{"compound": "CaMn2NP", "system": "film, in (100) orientation,, ca. 7 Å thick, in the ordered crystal's own setting, outermost Mn sites occupied by Fe", "method": "HSE", "remark": "doubtful", "work function Φ [eV]": 3.50}
{"compound": "V2CAs2", "space_group": "R-3m", "system": "sheet, 1 layer", "method": "r2SCAN+D3(BJ)", "work function Φ [eV]": 5.18}
{"compound": "Ti3In3Al2", "space_group": "P-62m", "system": "(10-10) face, slab thickness = 6.4 Å", "method": "MS0", "work function Φ [eV]": 3.80}
{"compound": "WRu2Zn", "space_group": "P4/mmm", "system": "(110) face, slab thickness = 6.5 Å", "method": "optB88-vdW", "work function Φ [eV]": 5.09}
{"compound": "YWO4", "space_group": "Cmmm", "system": "(010) face, slab thickness = 3.4 Å", "method": "HSE", "remark": "doubtful", "work function Φ [eV]": 3.28}
{"compound": "IrPtNi2Al4", "space_group": "I4mm", "system": "(100) face, slab thickness = 6.1 Å", "method": "r²SCAN", "work function Φ [eV]": 4.92}
{"compound": "Mg4Zr5", "space_group": "I4/mmm", "system": "(100) face, slab thickness = 9.4 Å", "method": "HSE12s", "work function Φ [eV]": 3.33}
{"compound": "Nb4VSn2", "space_group": "R-3m", "system": "(0001) surface, 13.1 Å film", "method": "GGA-PBEsol", "work function Φ [eV]": 4.00}
{"compound": "LaHfRh2", "space_group": "P4/mmm", "system": "(110) surface, 6.9 Å film", "method": "HSEsol", "work function Φ [eV]": 3.31}
{"compound": "ZrAgAl", "space_group": "Cmcm", "system": "(110) surface, 9.1 Å film", "method": "HISS", "work function Φ [eV]": 3.23}
{"compound": "SrGaN", "space_group": "P4/nmm", "system": "(110) face, slab thickness = 10.7 Å", "method": "HSE", "work function Φ [eV]": 2.88}
{"compound": "Co2Pd2Ni", "space_group": "I4mm", "system": "(110) face, slab thickness = 3.7 Å", "method": "HSEsol", "work function Φ [eV]": 4.66}
{"compound": "Ti2Rh", "space_group": "I4/mmm", "system": "(001) surface, 9.7 Å film", "method": "r²SCAN", "work function Φ [eV]": 4.19}
{"compound": "NbNi8", "system": "(100) film, about 11 Å thick ({110} on the underlying cubic axes), with Co for the outermost Ni", "method": "HSEsol", "remark": "doubtful", "work function Φ [eV]": 4.19}
{"compound": "Ta5Nb4Ru", "space_group": "P4/mmm", "system": "(101) face, slab thickness = 9.5 Å", "method": "r2SCAN+SOC", "work function Φ [eV]": 3.53}
{"compound": "WCr", "system": "(001) film, about 12 Å thick", "method": "MS-PBEl", "work function Φ [eV]": 4.21}